Crystal	Case	Theory	Result
WGe<sub>2</sub> (tungsten germanide)	film, in (101) orientation,, roughly 12 angstroms thick	r2SCAN	work function 4.92 eV
chalcopyrite CdSnAs<sub>2</sub>	Mg<sub>Sn</sub> center, substituted fraction x = 1/8	r2SCAN	substitution energy 0.46 eV